First-principles data

- CsCl-type RuV, substitutional Sn on the vanadium site, substitution level 1/16: r2SCAN D(E) averaged from about 0.4 eV below to about 0.4 eV above E$_{F}$ 1.426 states/eV per atom
- Sc-Ni-Cu compound Sc$_{2}$Ni$_{5}$Cu$_{5}$ in No. 47: r²SCAN+SOC D(E) averaged from about 0.4 eV below to about 0.4 eV above E$_{F}$ 0.693 states/eV per atom
- Sc2IrNi3 in R-3m, Lu substituting for Sc, 1 in 8: r2SCAN D(E) averaged from about 0.4 eV below to about 0.4 eV above E$_{F}$ 0.827 states/eV per atom
- iron nitride (FeN$_{2}$) in No. 58, substitutional O on the N site, substitution level 1/16: rMS-RPBEl D(E) averaged from about 0.4 eV below to about 0.4 eV above E$_{F}$ 0.502 states/eV per atom
- MnFeCo3Ni3 in C2/m: LDA D(E) averaged from about 0.4 eV below to about 0.4 eV above E$_{F}$ 1.363 states/eV per atom, spin polarization around the Fermi energy 4.39 %, maximum site-projected spin moment 2.533 μ_B
- Ba-Mg-Ag compound Ba$_{2}$MgAg$_{7}$ in No. 115, substitutional Ca on the Mg site, substitution level 1/4: LDA D(E) averaged from about 0.4 eV below to about 0.4 eV above E$_{F}$ 0.393 states/eV per atom
- Hf-Co-Pt compound Hf$_{5}$Co$_{2}$Pt in No. 69, substitutional Ag on the Pt site, substitution level 1/4: r²SCAN+SOC D(E) averaged from about 0.4 eV below to about 0.4 eV above E$_{F}$ 0.858 states/eV per atom
- Ti-V-Fe compound Ti$_{2}$V$_{3}$Fe in No. 166, substitutional Nb on the Ti site, 25% Nb-doped: HSE06 D(E) averaged from about 0.4 eV below to about 0.4 eV above E$_{F}$ 0.460 states/eV per atom
- Ni-Ag-Sn compound NiAg$_{11}$Sn$_{4}$ in No. 25, substitutional In on the Sn site (site 1 of 4), substitution level 1/8: r2SCAN D(E) averaged from about 0.4 eV below to about 0.4 eV above E$_{F}$ 0.316 states/eV per atom
- Pd$_{4}$La$_{2}$Sb$_{3}$As in No. 115: HSE06 D(E) averaged from about 0.4 eV below to about 0.4 eV above E$_{F}$ 0.295 states/eV per atom
- scandium zirconium oxide (ScZr$_{3}$O) in No. 221: LDA (VWN) D(E) averaged from about 0.4 eV below to about 0.4 eV above E$_{F}$ 1.012 states/eV per atom
- Y6As3TeS2 in C2/m, neutral As vacancy (site 2 of 2), 36-atom cell: HISS D(E) averaged from about 0.4 eV below to about 0.4 eV above E$_{F}$ 0.312 states/eV per atom
- Ca2La2Ag8Si7Ge in I4/mmm, close pair: HISS D(E) averaged from about 0.4 eV below to about 0.4 eV above E$_{F}$ 0.219 states/eV per atom
- Ta-Mo-Ir compound Ta$_{4}$Mo$_{3}$Ir in No. 47, substitutional Hf on the Ta site (next to 4 Ir and 4 Mo), 12.5% Hf-doped: HSE06 (remark: doubtful: the average over energy may be far from the value at the Fermi level itself, and can even change the other way) D(E) averaged from about 0.4 eV below to about 0.4 eV above E$_{F}$ 0.459 states/eV per atom
- calcium rhodium germanide (CaRhGe$_{3}$) in No. 107, substitutional Zr on the Ca site, substitution level 1/5: optB88-vdW D(E) averaged from about 0.4 eV below to about 0.4 eV above E$_{F}$ 0.327 states/eV per atom
- MgLa2Pt3Zn4 in C222, Hg substituting for Zn (site 1 of 3), 1 in 12: r2SCAN D(E) averaged from about 0.4 eV below to about 0.4 eV above E$_{F}$ 0.494 states/eV per atom